At the r2SCAN level, a Zn atom (bonded to 5 O; to 4 O without the defect; 3.73 Å from the defect) at interstitial H (charge -1; as a hydroxyl; nearest metals Ga at 2.4 Å, Zn at 2.5 Å, Zn at 2.6 Å, In at 2.7 Å and In at 2.8 Å) in amorphous InGaZnO₄ generated with a cooling rate of 3 K/ps (remark: such values missed their lab check; a learned potential made the glass; metals trap two of the electrons, and in HSE06 such forms are almost never as stable as charge +1; includes a lasting rearrangement of the glass; the sign means little, as η is near 1) shows a C_Q (e²qQ/h) of ⁶⁷Zn of -9.8 MHz and a η_Q of 0.92.